DFT results

r2SCAN + spin-orbit coupling gives n-type conduction in alpha-Sr₂P₂O₇ a maximum S²σ/τ at room temperature of 3.0 ×10¹⁰ W/(m K² s), a maximum S²σ/τ at 600 K of 8.4 ×10¹⁰ W/(m K² s) and a maximum S²σ/τ at 900 K of 15 ×10¹⁰ W/(m K² s).

HSE06 + spin-orbit coupling gives n-type conduction in MgSb₂Te₄ (R3̄m, rhombohedral) a peak thermoelectric power factor per relaxation time at room temperature for a thermopower magnitude of 100 μV/K or more of 2.6 ×10¹⁰ W/(m K² s).